Crystal	Space group	System	Method	Remark	Surface energy per unit area [J/m2]
Mg3Pd7As4	C2/m	(001) slab	DFT-r2SCAN	-	0.68
Sm2Co5Ga2	R-3m	(10-14) surface	DFT-r2SCAN	-	1.57
RbVN2	I-42d	(301) slab	r2SCAN+rVV10	may be polar	1.55
ordered In0.75Ga0.25P	P-43m	(210) slab	DFT-r2SCAN	-	0.98
Sc3TiO6	R-3	(21-31) slab	r2SCAN+rVV10	may be polar	1.55
CaB6	Pm-3m	(110) slab	DFT-r2SCAN	-	2.31
LiLa3MnO7	P21/m	(112) slab	r2SCAN+U	-	1.20
PrCuS2	P21/c	(111) slab	DFT-r2SCAN	-	0.62
CaNi2SiP	P4/nmm	(103) slab, ISPIN = 1	DFT-r2SCAN	-	1.32
Ti5Nb2Mo5	C2/m	(51-1) slab	DFT-r2SCAN	-	2.37
Zn3Al2SeS5	R3	(10-11) slab	DFT-r2SCAN	-	0.68
Cu2GeTeS2	Cc	(010) slab	DFT-r2SCAN	-	0.32
MgZnTi2O6	R3	(10-14) surface	DFT-r2SCAN	-	1.06
PbZn16Si7O40	Cm	(11-1) slab	DFT-r2SCAN	may be polar	0.85
N-phase NaNbO3	-	(02-21) slab	DFT-r2SCAN	-	1.05
La2SbCl2	P-3m1	(0001) slab	r2SCAN+rVV10	-	0.22
In5As3S3	Pmm2	(132) slab	r2SCAN+rVV10	-	0.64
SrCu2Ga	R-3m	(10-14) slab	r2SCAN+rVV10	-	1.07
Ga4SiS4	Pa-3	(100) slab	DFT-r2SCAN	-	0.77
PrAuPb	P63/mmc	(10-11) slab	DFT-r2SCAN	perhaps lowered by a distortion	0.75
Ir2Ge3	P63/mmc	(20-21) slab	DFT-r2SCAN	-	1.22
Si2H2S3	P-421c	(102) surface	r2SCAN+rVV10	-	0.15
Sr3Ag2Ga9	Immm	(123) slab	DFT-r2SCAN	-	0.78
Ta3Cu2	I4/mmm	(112) slab	r2SCAN+rVV10	-	2.87
Zr3GaN	Cmcm	(011) slab	DFT-r2SCAN	-	1.93
ordered InAs0.25P0.75	Amm2	(124) slab	DFT-r2SCAN	-	0.68
La3Pd4Al7	C2/m	(112) slab	r2SCAN+rVV10	-	1.28
AgCu2SbS4	I-42m	(112) slab	DFT-r2SCAN	-	0.35
ordered SnSe0.0625S1.9375	R3m	(01-12) slab	DFT-r2SCAN	-	0.43
Zr3C2	Fddd	(001) slab	DFT-r2SCAN	-	2.37
Mg2PdAl3	R-3m	(10-11) slab	DFT-r2SCAN	-	0.89
La3CoSn7	Amm2	(001) slab, ISPIN = 1	r2SCAN+rVV10	-	0.90